Calculated properties

BiSnSe$_{3}$ (R$\bar{3}$, rhombohedral); HSE06+D3(BJ); energy of formation: -0.4 eV per atom